Calculated properties

diamond-cubic Ge (Fd3̄m, cubic), S_Ge-V_Ge, at the experimental lattice parameters, charge state 0
functional: r2SCAN
remark: such values missed their lab check; the ground state's spin is unsure; one k-point can split like atoms by about 0.3 eV
average Ge 2p BE shift vs. the defect-free crystal in the initial-state approximation (2 atoms 4.1 Å from the defect centre, highest-valued of 3 groups at this distance): 0.10 eV
initial-state Ge 2p core-level binding energy shift relative to the pristine crystal for an atom 4.2 Å from the defect center: -0.14 eV
initial-state Ge 2p core-level binding energy shift relative to the pristine crystal for an atom 5.0 Å from the defect center: -0.34 eV
initial-state Ge 2p core-level binding energy shift relative to the pristine crystal for an atom 5.9 Å from the defect center: -0.21 eV